Computed values

We ran r2SCAN ΔSCF on r2SCAN+rVV10 geometries on a surface Ir atom (bonded to 9 Ir, and to C of the adsorbate; 0.1 Å above the adsorbate-free surface's top heavy atom) beside the adsorbed product of the step Me* → CH2* + H* (earlier: Me is adsorbed alone) on bare Ir(111) slab (adsorbate coverage of 0.98 per nm²) (remark: the product may have lower forms) and found that its Ir 4f7/2 binding energy (referenced to the Fermi level, calibrated to one measured line) is 60.56 eV, its Ir 4f7/2 binding energy shift relative to the substrate peak is -0.25 eV, its initial-state contribution to the Ir 4f7/2 core-level shift relative to the substrate peak is -0.35 eV and its final-state component of the Ir 4f7/2 CLS (referenced to the substrate line) is 0.10 eV.